First-principles data

| Formula | Space group | System | Functional | Remark | Result |
|---|---|---|---|---|---|
| adsorbate-free Al(111) surface | - | ordered monolayer of the alkyne C6H10 (R-C≡CH → RCC* + ½ H2, R = butyl), 3.63 molecules/nm², 1 per cell | optB88-vdW on rev-vdW-DF2 geometries | not checked against measurements; noisy by about 0.05 eV | Φ<sub>bare</sub> 4.22 eV |
| the reaction Rh(acac)(CO)2* → Rh(acac)(CO)* + CO* on Rh(211) precovered with 7.9 NH per nm² | - | 1.78 nm² cell, acac: acetylacetonate | rev-vdW-DF2 | this method missed its lab check on clean surfaces' barriers; the barrier may be too high, as the path starts above the reactants' lowest state; the layer rearranges into a higher form than its reference, and a lower one may exist; it binds differently on the clean surface | ΔΔE_TS (covered − clean, each vs. gas phase) 2.58 eV |
| cubic In<sub>2</sub>O<sub>3</sub> | - | N<sub>O</sub>-N<sub>O</sub> complex, charge +2, spin 1, about C2 symmetry, nucleus: In with 5 O at 2.13 to 2.17 Å and 1 N at 2.43 Å, 2.43 Å from the atom with the most spin, mean of 2 alike | PBEsol on HSE06 geometries | - | NQCC of ¹¹⁵In 155 MHz; atomic spin population (Voronoi partitioning) 0.037 electrons |
| α-cristobalite SiO<sub>2</sub>(101) surface with 4.9 single silanol groups per nm² | - | band of the antisymmetric Mo-Cl stretch of Cl bonded to Mo (the lower in wavenumber of 2 such; one mode per cell) at the reacting site before the step O-MoCl4* + AlMe3 → O-MoMeCl3* + AlMe2Cl (earlier: MoCl5 binds at O-H and loses Cl as HCl), in-plane cell area of 1.6 nm² | r²SCAN+rVV10 | not checked against measurements; less sure, as it couples to atoms that were held | surface-normal component of the infrared intensity per cell 6.4 km/mol |
| H-terminated Si(100)-(2×1) (one H per dimer atom) | - | band of the skeletal bend at C bonded to three C and Hf (mixed with the motion of the slab's own bonds; the lower in wavenumber of 2 such; 2 modes per cell) at the reacting site after the step Si-H* + Hf(MeCp)2Me(OMe) → Si-Hf(MeCp)2(OMe)* + CH4, in-plane cell area of 1.2 nm² | DFT-PBEsol | not checked against measurements; the product may have lower forms; less sure, as it couples to atoms that were held; rough, from few k-points | integrated IR absorption intensity per cell, summed over both in-plane polarisations 2.5 km/mol |
| short-circuited Ru(0001)/Pca2_1-ZrO<sub>2</sub>(111)/Ru(0001) heterostructure | - | 6 cation planes thick, hcp Ru strained to fit the film, abrupt single-domain model, polarization counted from cubic fluorite, with 1/2 N added for each outermost cation at its top interface, polarized away from the top interface | RPBE on r²SCAN+rVV10 geometries | not checked against measurements | Φ<sub>n</sub>(top interface) − Φ<sub>n</sub>(stoichiometric top interface) 0.25 eV |
| amorphous In-Ga-Zn oxide (In:Ga:Zn = 2:1:3) | - | O atom (of a hydroxyl; neighbours Zn at 1.93 Å (which has 5 O), In at 2.10 Å (6 O); H at 0.973 Å; 0.97 Å from the defect) at interstitial H (charge +1; as a hydroxyl; nearest metals Zn at 2.6 Å, Ga at 2.8 Å, In at 2.8 Å, In at 2.8 Å and Ga at 2.9 Å) | LAK with a full core hole on r²SCAN geometries | such values missed their lab check; a learned potential made the glass; includes a lasting rearrangement of the glass | change in oxygen K-edge X-ray absorption onset energy from that of the same atom without the defect 1.15 eV; shift of the intensity-weighted mean energy of the O K-edge absorption vs. the same atom with the defect absent 0.93 eV |
| RuO<sub>2</sub> | P4<sub>2</sub>/mnm, tetragonal | V_O–P complex, P coordinated to 3 O, host Ru in off-lattice positions | DFT (r2SCAN) | run without spin, though r2SCAN would give the crystal moments | closest P-O contact 1.57 Å; d(P–V_Ru) with the vacancy at the nearest ideal Ru site 0.58 Å; distance from P to the nearest O vacancy 2.2 Å |